Computed values

transition-state theory on r2SCAN+rVV10 run on organosilicate glass (SiCOH) with CH3/Si = 1/3 (Si30C10O55H30 model), reaction Si-CH3 + CH3OH → Si-OCH3 + CH4 of one molecule with one Si-CH3 bond, at one 1.83 Å bond picked as typical, with the attacked Si bonded to O at 1.61, O at 1.63, O at 1.65 and C at 1.83 Å, and the leaving C to 3 H and 1 Si at angles of 110°, 111° and 112° to the bond (remark: not checked against measurements; the glass is a bond-switching model; may be several orders of magnitude too high; no tunnelling or back reaction) finished: log10 of the rate constant in s⁻¹ (once the molecule is beside the bond, 25 °C) = -22.7, log10 of the rate per bond in s⁻¹ (in equilibrium with the gas at 1 bar, 25 °C) = -22.9
rev-vdW-DF2 + harmonic transition-state theory run on N migration toward the Si-terminated (10-12) face of NbSi2 from below, 1.0 N atoms/nm², from its most stable site up to 2.15 Å deep to that on the surface (remark: not checked against measurements) finished: log10 of the rate constant in s⁻¹ (200 °C) = 7.4, log10 of the rate constant in s⁻¹ (300 °C) = 8.4, log10 of the rate constant in s⁻¹ (400 °C) = 9.1
rev-vdW-DF2 + harmonic transition-state theory run on inward diffusion of H at the Ti(0001) surface, 1.9 H atoms/nm², from its most stable site on the surface to that up to 2.15 Å deep, no tunneling (remark: this method missed its lab check; magnetic, but relaxed without spin) finished: log10 of the rate constant in s⁻¹ (200 °C) = 2.7, log10 of the rate constant in s⁻¹ (300 °C) = 4.5, log10 of the rate constant in s⁻¹ (400 °C) = 5.8
transition-state theory on r2SCAN+rVV10 run on a-GeSe, reaction Ge-Ge + H2O → Ge-OH + H-Ge of one molecule with one Ge-Ge bond, at one 2.59 Å bond picked for a low transition state and for a low product, with the attacked Ge bonded to 2 Se and 1 Ge, and the leaving Ge to 3 Se and 1 Ge at angles of 107°, 116° and 122° to the bond (remark: not checked against measurements; a learned potential made the glass; may be several orders of magnitude too high; the highest of 2 saddles; no tunnelling or back reaction) finished: log10 of the rate constant in s⁻¹ (once the molecule is beside the bond, 25 °C) = 4.0, log10 of the rate per bond in s⁻¹ (in equilibrium with the gas at 1 bar, 25 °C) = -2.1
RPBE + harmonic transition-state theory on rescaled rev-vdW-DF2 geometries and vibrations run on inward diffusive transport of N at the mixed Al–Ir termination of IrAl(110), the most weakly bound atom of an adsorbed layer of 5.9 N atoms/nm² (3 per cell), with the others left on the surface, from its most stable site up to 2.15 Å deep to that 2.15 to 4.3 Å deep (remark: not checked against measurements; the layer reconstructs the surface, and other reconstructions may be lower) finished: log10 of the rate constant in s⁻¹ (200 °C) = -10.1, log10 of the rate constant in s⁻¹ (300 °C) = -6.1, log10 of the rate constant in s⁻¹ (400 °C) = -3.3
BEEF-vdW + harmonic transition-state theory on rescaled rev-vdW-DF2 geometries and vibrations run on inward diffusive transport of H at the mixed Si–Ti termination of TiSi(210), axes b < c < a, the most weakly bound atom of an adsorbed layer of 10.3 H atoms/nm² (10 per cell), with the others left on the surface, from its most stable site on the surface to that up to 2.15 Å deep, no tunneling (remark: not checked against measurements; the saddle leads to a state with another adatom moved) finished: log10 of the rate constant in s⁻¹ (200 °C) = 5.6, log10 of the rate constant in s⁻¹ (300 °C) = 6.9, log10 of the rate constant in s⁻¹ (400 °C) = 7.8
r2SCAN+rVV10 + harmonic transition-state theory on rescaled rev-vdW-DF2 geometries and vibrations run on migration of the O atom deeper into RuAl at its Al-terminated (100) surface, the most weakly bound atom of an adsorbed layer of 5.6 O atoms/nm² (4 per cell), with the others left on the surface, from its most stable site on the surface to that up to 2.15 Å deep (remark: not checked against measurements; rough, as the saddle is mainly a motion of other atoms; the saddle leads to a state with another adatom moved) finished: log10 of the rate constant in s⁻¹ (200 °C) = -23.7, log10 of the rate constant in s⁻¹ (300 °C) = -17.3, log10 of the rate constant in s⁻¹ (400 °C) = -12.9